DFT results

formula	space group	theory	maximum dynamically screened moment of a d shell in the paramagnetic state [μ_B]	maximum short-time (τ = 0) d-shell moment [μ_B]	mass enhancement m*/m
NiCuBi2	P-3m1	PBEsol+DMFT	0.051	0.947	1.125